Simulation summary

Within r²SCAN, the Ca3In4Y (103) surface (P4/mmm) is found to have a work function Φ of 3.36 eV.
Within r²SCAN, the Ge6Y5 (010) surface (Cmmm) is found to have a work function Φ of 2.86 eV.
The (10-12) surface of CeCuGe (P63/mmc) was studied in r²SCAN, where its work function Φ equals 3.32 eV.
Within r2SCAN+rVV10, a (10-17)-oriented surface of Gd2C (digadolinium carbide) (R-3m) is found to have a work function Φ of 2.84 eV.
the Fe7V6 (11-20) surface (R-3m) was studied in r²SCAN, where its work function Φ equals 4.21 eV.
the In2Ru (110) surface (Fm-3m) was studied in r²SCAN, where its work function Φ equals 4.33 eV.
the CoNiZr (110) surface (Imma) was studied in r²SCAN, where its work function Φ equals 3.83 eV.
Within r²SCAN, the Pd5Se4 (10-3) surface (P2_1/c) is found to have a work function Φ of 5.34 eV.